DFT results

crystal, symmetry, system, observed, functional, result
lithium iron arsenide LiFeAs, P4/nmm, "double counting: fixed, bands: r2scan, kelvin: 600", -, "r²SCAN+DMFT at 600 K with a fixed double counting, paramagnetic", paramagnet's gap by DMFT 0.0 eV; paramagnet's largest lasting local moment along one axis by DMFT 1.10 μB; largest instantaneous local moment along one axis by DMFT 2.10 μB
Sr3O2, Cmcm, -, -, r2SCAN, largest atomic moment 0.05 μB; magnetisation 0.00 T; size of the spin polarisation at Fermi level 0.00 %
calcite-type AlBO3, -, -, -, r2SCAN, density 3.60 g/cm³; cohesive energy 6.62 eV/atom
zirconium selenide ZrSe4, C2/c, -, -, r²SCAN+rVV10, magnetic moment 0.0 μB per atom
tin sulfide SnS6, P-1, -, -, HSE06, calculated least direct gap 1.65 eV
Y2MgS4, Cmmm, -, "Y2MgS4 (α, Yb3S4 type, Pnma): density 3.62 g/cm³ (low-temperature modification, direct density measurement)", r²SCAN+rVV10, density 3.39 g/cm³; cohesive energy 5.38 eV/atom
scandium nickel aluminum silicide ScNi2Al2Si, Pmmn, temperature: 1600, -, "PET-MAD, by classical dynamics", mean linear thermal expansion from 300 K to 1600 K in dynamics under a universal potential 14.8 10⁻⁶/K
indium arsenide InAs, -, -, -, the RPA on a second structure type (on r²SCAN's orbitals), relative energy of the rock-salt form by the RPA 208 meV per atom
iron zirconium fluoride FeZrF7, P21, -, -, r²SCAN+U+rVV10, volume 13 Å³ per atom
strontium hafnium oxide SrHf2O5, P21, -, -, r2SCAN, calculated band gap 4.1 eV
intermetallic CaSn2, Cmcm, -, -, r²SCAN+rVV10, volume 27 Å³ per atom
AgSbTe2, P-3m1, -, -, r²SCAN+rVV10, magnetic moment 0.0 μB per atom